AgYTe₂ (001)/SiO₂ (001) [P4₁2₁2] junction
functional: r2SCAN+rVV10
shortest interfacial contact distance: 2.06 angstrom

Hf₅Al₃N (101̄0)/CdZnTe₂ (100) [zincblende (110)] junction
functional: r2SCAN+rVV10
shortest interfacial contact distance: 2.63 angstrom
interface dipole (ID): 0.47 eV